Simulation summary

* Ca6Bi2S9 in C2/c, #15: DFT (r2SCAN) electronic permittivity by r2SCAN 6.29
* TlTiS4 in P21/c, #14: DFT (r2SCAN) electronic permittivity by r2SCAN 7.55
* GaAl2N3 in Cc: DFT (r2SCAN) electronic permittivity by r2SCAN 4.57
* Rb2MgZn2Si2H10 in P-1, #2: DFT (r2SCAN) electronic permittivity by r2SCAN 3.16